Simulation summary

Crystal  Space group  Case  Method  Remark  Result
reaction H2O + [SiF3(BH3)]⁻ → SiF3(OH) + [BH4]⁻ in aqueous solution  -  in pure water, 1 M undissociated molecules, continuum solvation only  DLPNO-CCSD(T)/CBS//B3LYP-D4 plus ωB97M-V/SMD solvation  checked against only a few measurements  reaction Gibbs energy Δ_rG at 25 °C -54.5 kJ/mol
N vacancy with added O near the interface of Si3N4 on the polar faces of GaN  -  1.4 Å inside GaN from interface 1, Si3N4/GaN on the (0001) Ga face  r2SCAN  one site in one model; not checked against measurements  E_pass (vs. O2 molecules, E_F at GaN midgap, exothermic if negative) -5.29 eV; passivation reaction energy (negative if exothermic) from H2O, releasing H2 (Fermi level at mid-gap of GaN) -2.81 eV
ZrS2 monolayer supported on a polar α-In2Se3-like In2Te3 monolayer  -  2×2 top layer, 30° interlayer rotation, √3×√3 polar bottom layer strained to fit, its intrinsic dipole pointing to ZrS2 above its fourfold side  r2SCAN+rVV10  not checked against measurements; rough, as the gap is nearly or fully closed  energy of the ZrS2 valence-band top with respect to the polar layer's valence-band top -1.528 eV; valence band edge E_v of ZrS2 referenced to the vacuum level beneath the polar layer -7.173 eV; conduction band edge difference (ZrS2 minus polar layer) -0.907 eV; vacuum-aligned CBM of ZrS2 (vacuum reference below the polar layer) -5.661 eV
S-substituted InSb (F-43m, 1.56% S occupancy on the Sb site, 2.3×10²⁰ cm⁻³)  -  periodically arranged neutral impurities, cell dimensions from r2SCAN+rVV10 for the undoped crystal, no spin-orbit interaction  TASK on r2SCAN geometries  the same calculation in HSE06 missed its lab check; the sampled k-points may miss some valleys  optical effective mass of the conduction electrons 0.182 m0; unscreened plasma energy ħω_p 1.31 eV
hydroxylated MgO(111), 13.1 bridging OH/nm²  -  etch step *Mg + *OH + HF(g) + HF(g) → *Mg-F + HF(g) + H2O(g) (HF turning OH into H2O, with a second HF as the proton's relay), A_cell = 0.91 nm²  r2SCAN+rVV10  -  highest occupied level of the slab relative to the vacuum level before reaction -3.81 eV; position of the slab's lowest empty level prior to reaction, with the vacuum level set to zero -0.59 eV
amorphous In-Ga-Zn oxide (In:Ga:Zn = 1:3:6)  -  O atom (bonded to 1 Ga and 3 Zn; 3.35 Å from the defect) at an O vacancy (charge +2; the missing O was bonded to 1 In and 3 Zn; nearest metals Zn at 2.0 Å, Zn at 2.0 Å, In at 2.4 Å, Zn at 2.5 Å and Zn at 2.9 Å)  r2SCAN  such values missed their lab check; a learned potential made the glass  ¹⁷O quadrupole coupling C_Q (eQV_zz/h) 1.23 MHz; quadrupole asymmetry parameter η 0.79
an interstitial O2 molecule in amorphous Ga-Zn oxide (Ga:Zn = 1:2)  -  mean over sites beside voids  HISS  a learned potential made the glass; not checked against measurements, and a related check on crystals missed  (0/2−) transition level below the conduction band 1.12 eV; (0/−) acceptor level below the conduction band 1.15 eV; (−/2−) double acceptor level below the conduction band 1.10 eV
bare Ru(0001)  -  band of the rock of CH3 bonded to three Ru (the lower in wavenumber of 2 such; one mode per cell) at the reacting site after the step SiMe3* → SiMe2* + Me* (earlier: SiMe3(NMe2) dissociates at its bond to NMe2), 1.0 nm² cell  PBEsol  not checked against measurements; the product may have lower forms  IR band intensity per simulation cell (electric field along the surface normal) 0.0 km/mol
clean (111) surface of aluminum  -  surface Al atom (bonded to H and 9 Al; level with the adsorbate-free surface's top heavy atom) beside the adsorbed product of the step B2H6 → H* + B2H5* (B2H6 dissociates at its B-H bond), coverage = 0.91/nm2  r2SCAN ΔSCF on r2SCAN+rVV10 geometries  its lab check passed, but had no case like this; the product may have lower forms  Al 2p3/2 core-level binding energy (CLBE, Fermi-level reference, aligned to one measured peak) 72.75 eV; ΔBE(Al 2p3/2) vs. the substrate peak 0.10 eV; Al 2p3/2 CLS in the initial-state approximation, relative to the substrate peak 0.19 eV; Al 2p3/2 XPS shift due to final-state effects, measured from the substrate's own peak -0.09 eV
the reaction cyclo[C(CH3)(SiCl2)CHCHCHCH]* → cyclo[C(CH3)(SiCl)CHCHCHCH]* + Cl* on Si-terminated HfSi(210) (axes b < c < a)  -  -  r2SCAN+rVV10//rev-vdW-DF2  not checked against measurements  energy change of the surface reaction, each species adsorbed on its own -0.52 eV
F-terminated bixbyite Y2O3(111) (3.1 F nm⁻²)  -  reaction Y* + 3 F* + 2 HI(g) → Y vacancy + YFI2(g) + 2 HF(g) at a top Y atom (originally bonded to 3 O and 3 F), 1.94 nm² slab cell  ωB97M-V//r2SCAN+rVV10  r2SCAN+rVV10 missed its lab check on which materials etch  total reaction energy per atom removed 9.13 eV
GaP  F-43m  (111) surface, 18.9 Å slab, with a stepped cut in a cell of 7.71 × 7.71 Å at 60°, on one of the slab's two faces, for the Ga atom 2.48 Å below the outermost atom  r2SCAN  may depend on the slab's thickness  QTAIM atomic charge 0.87 e; nearest Ga–P separation 2.369 Å
wurtzite BeO  P63mc, no. 186  F atom occupying an O lattice site (F_O), μ_tot(q = -2) = 1 μB, μ_tot(q = -3) = 0 μB, q = -3 in a metastable atomic configuration  DD-r2SCAN  one charge is never the lowest (negative U); such values missed their lab check  energy released on relaxing charge state -2 from the equilibrium geometry of charge state -3 to its own 1.74 eV; dimensionless Huang–Rhys coupling constant S for the defect relaxing in charge state -2 from its charge -3 geometry 33; effective phonon energy ħΩ in charge state -2, along the -2/-3 configuration coordinate 46 meV; energy released on relaxing charge state -3 from the equilibrium geometry of charge state -2 to its own 2.11 eV; dimensionless Huang–Rhys coupling constant S for the defect relaxing in charge state -3 from its charge -2 geometry 35; effective phonon energy ħΩ in charge state -3, along the -2/-3 configuration coordinate 54 meV
monoclinic Ga2O3  -  C–H complex (C_O–H_i), oxygen site having 3 gallium neighbours, mean distance 1.91 Å, excess of spin-up over spin-down worth 1 μB at charge 0 and 0 μB at charge -1  HSE06  one charge is never the lowest (negative U); such barriers missed their lab check, and real ones can be far lower  classical activation energy for electron capture at charge 0, from the CC diagram 0.08 eV; ΔE_b for e⁻ capture (Marcus), initial charge state 0 0.09 eV
monoclinic ZrO2  P21/c  N on O's site next to Sr on Zr's site, charge +2, spin 1/2, on the O site with 3 Zr at a mean 2.09 Å, about C1 symmetry, nucleus: Zr with 7 O at 2.01 to 2.35 Å, 3.15 Å from the atom with the most spin  DD-PBE0 on HSE06 geometries  the isotropic part is numerically unsure by about 3 MHz; the isotropic part lacks core polarization  isotropic ⁹¹Zr HFCC -14.1 MHz
a-Ga-Zn-O (cation ratio Ga:Zn = 2:1)  -  H atom (of a hydroxyl; nearest O at 0.963 and 2.61 Å; its O has Ga at 1.89 Å (which has 5 O)) at interstitial H (charge -1; as a hydroxyl; nearest metals Ga at 2.4 Å, Zn at 2.7 Å, Ga at 2.8 Å, Ga at 3.0 Å and Ga at 3.0 Å)  r2SCAN  such values missed their lab check, which had only other elements; a learned potential made the glass; metals trap two of the electrons  ²H quadrupole coupling constant C_Q 0.313 MHz; quadrupole asymmetry parameter η 0.05
HCHO* → HCO* + H* on acac-precovered Mo(110) (2.3 acac/nm²)  -  1.75 nm² cell, acac: acetylacetonate  optB88-vdW//rev-vdW-DF2  the same calculation in rev-vdW-DF2 missed its lab check on clean surfaces' barriers; the layer has a lower arrangement that the search missed  activation energy from the adsorbed reactant 0.20 eV
alpha-Ge  -  Sn–H complex (Sn_Ge–H_i), at the measured lattice, charge 0, spin 1/2, about C3v symmetry, nucleus: Ge with 4 Ge at 2.45 Å, 4.11 Å from the atom with the most spin, mean of 3 alike  DD-PBE0 on HSE06 geometries  this charge is never the stable one; sensitive to the k-mesh; rough, as it's sensitive to the k-mesh; the isotropic part lacks core polarization  isotropic ⁷³Ge hyperfine constant -8.14 MHz; anisotropic ⁷³Ge hyperfine coupling constant b (A∥ = a + 2b) -1.09 MHz
β-ZrF4(100) plus one ZrF4 formula unit  -  ligand transfer F* + HI → I* + HF, which hands I to the added Zr atom (originally bonded to 6 F), 1.54 nm² slab cell  r2SCAN+rVV10  -  ZPE correction to the activation energy from the adsorbed state -0.04 eV; change in zero-point energy from the separated reactants to the transition state 0.00 eV; change in zero-point energy on adsorption, before reaction 0.05 eV; zero-point energy correction to the reaction energy, from separated reactants to separated products 0.07 eV
the reaction Al(C2H5)2(dmap)* → Al(C2H5)2* + dmap* on Al/Cu-terminated η2-CuAl(001) (axes b < c < a)  -  dmap: 1-dimethylamino-2-propoxide  optB88-vdW//rev-vdW-DF2  this method puts whole depositions too far uphill  energy change of the surface reaction, each species adsorbed on its own 0.35 eV
pristine Cu2O(111)  -  N atom (bonded to O of the surface) of reacted NF3 (split into NO (with O from the slab, with no bond to the surface) and 3 × F (on Cu)), coverage = 0.81/nm2  r2SCAN ΔSCF on r2SCAN+rVV10 geometries  its lab check passed, but had no case like this; another termination may be more stable; the surface is metastable, as it has a lower form; includes a rearrangement of the slab; other products may be lower; less sure, as electrons probably drifted into a level that the hole pulls down; functionals disagree widely  N 1s core ionization energy (relative to the vacuum level of the surface with no adsorbate, calibrated using one experimental peak) 406.78 eV
a single Si adatom on bare RuO2(110)  -  -  rev-vdW-DF2  the same calculation in r2SCAN+rVV10 missed its lab check on barriers  minimum activation energy for surface diffusion by hopping 0.508 eV; adatom migration barrier for hopping in the second most favourable direction 1.346 eV
GaAs(110)-supported Mn_3 cluster (bare support)  -  no chemical reaction with the support  PBEsol  the same calculation in r2SCAN+rVV10 missed its lab check; may include a change of the surface itself; an atom lies within the surface; rests on an intact structure that is metastable against reacting with the surface  ΔE(upright or heaped − flat-lying) -0.23 eV
gallium aluminum antimonide GaAlSb2  P-4m2, no. 115  Si interstitial (Si_i), alloy with ordered site occupancies  HSE06  a lower state may be missing; this method missed its lab check  highest stable charge q 2 e
substrate-free film of 10 cation planes cut parallel to (110) from a halite-type AlN crystal (Fm-3m)  -  double-sided adsorption, 2 HF per side per (2×2) cell of 46 Å²  one-shot HSE06 on r2SCAN+rVV10 orbitals and geometries  this method missed its lab check; sensitive to the arrangement of H; the k-mesh can miss a band edge  ionization energy from the bulk VBM averaged over both surfaces 5.81 eV
Ti on Ta's site in a stack of amorphous Ta2O5 between TiN(001) electrodes with 5.2 more O per nm²  -  2.6 Å from the electrode's outer plane at interface 1, at a site bonded to 1 N + 6 O, 8.6×10¹³ per cm²  r2SCAN  one site in one model  electron transfer to the electrode from the defect (QTAIM/Bader), number of electrons -0.34; nearest-neighbour distance of the Ti atom (Ti–O) 1.780 Å; Bader effective charge of the Ti atom (negative = electrons gained) 2.32 e
one additional S atom incorporated in an amorphous Ru50Ta50 matrix  -  in one cell, at the most stable site, with nearby atoms Ta 2.38, Ru 2.39, Ta 2.40, Ta 2.54, Ta 2.57, Ru 2.58, Ta 2.74, Ta 2.85 Å away, without zero-point energy  RPBE on rescaled r2SCAN geometries  not checked against measurements; a learned potential made the glass  solution energy E_sol at the lowest-energy site (per atom, referenced to triplet S2 gas) -1.67 eV
Zr–O bond cleavage in Zr(OH)2F-OZr(OH)3 (a cluster model of ZrO2) by H3PO4 in aqueous solution  -  3 additional explicit waters, etchant concentration 1 mol/L, via initial coordination of the entering group to the metal  r2SCAN-D4/SMD//B3LYP-D4  this method missed its lab check; includes the metal's uptake of water; the metal may hold too few waters; forms with a further bridge, which can be much lower, were left out  free energy of the pre-reaction complex with respect to the isolated reactants at 25 °C -92.6 kJ/mol; first transition-state free energy referenced to the reactants at infinite separation (zirconium–oxygen bond formation, 25 °C) -92.4 kJ/mol; Gibbs free energy of the first intermediate (bond intact, new non-water ligand on the metal) relative to the separated reactants at 25 °C -126.6 kJ/mol; ΔG‡(TS2, H transfer) measured from the separated reactants at 25 °C -115.0 kJ/mol; ΔG(separated reactants → Int2) at 25 °C, with the bond still intact and a new ligand other than water on the metal -116.2 kJ/mol; G_rel of the 3rd TS (Zr-O bond-breaking step, T = 25 °C, zero at isolated reactants) -88.2 kJ/mol
cleavage of AlH2I* into AlH2* + I* on a D0₂₃ ZrAl3(110) slab terminated by Al  -  -  optB88-vdW//rev-vdW-DF2  the same calculation in rev-vdW-DF2 missed its lab check  activation energy from the adsorbed reactant 0.15 eV; transition-state energy relative to the gas-phase reactant -2.11 eV
gas-phase reaction MoO2(acac)2 + cyclo[NHSiH2NHSiH2] → MoO2(cyclo[NSiH2NHSiH2])(acac) + Hacac  -  second reactant: a molecular model of a silazane ring of two Si; surface modeled: silicon nitride; Hacac: acetylacetone (enol), acac: acetylacetonate  transition-state theory with Eckart tunneling on r2SCAN-D4//ωB97X-D3(BJ) (ωB97X-V for some structures)  not checked against measurements; a structure keeps a stray imaginary mode  log10(k_∞/cm³ molecule⁻¹ s⁻¹) at 100 °C -16.2; log10(k_∞/cm³ molecule⁻¹ s⁻¹) at 200 °C -16.1; log10(k_∞/cm³ molecule⁻¹ s⁻¹) at 300 °C -16.0; log10(k_∞/cm³ molecule⁻¹ s⁻¹) at 400 °C -15.9
shorted FeCAP made of (001)-oriented Pca21 Hf0.5Zr0.5O2 and (111)-oriented, nitrogen-terminated TiN electrodes  -  8 cation planes thick, ordered alloy, rock-salt TiN strained to fit the film, abrupt single-domain model, polarization counted from cubic fluorite, with 1/2 H added for each outermost cation at its top interface, polarized away from the top interface, at the interface that the polarization points toward  r2SCAN+rVV10  not checked against measurements; an electrode reconstructed; the film reconstructed here  number of contacts per unit area between film Hf and electrode Ti atoms 11.4 per nm²; minimum distance between Hf in the film and Ti in the electrode 3.19 Å; mean separation of film Hf and electrode Ti atoms in contact across the interface 3.52 Å
Si3H8 adsorbed on Si-terminated MnP-type RhSi(011) (axes b < a < c) precovered with 12.6 Si per nm²  -  slab cell with a surface area of 1.58 nm²  rev-vdW-DF2  the search may have missed a lower arrangement of the layer  adsorbate net charge from Bader charge analysis -0.06 e; work function shift upon adsorption -0.02 eV; ω_max of the adsorbate (harmonic) 2152 cm⁻¹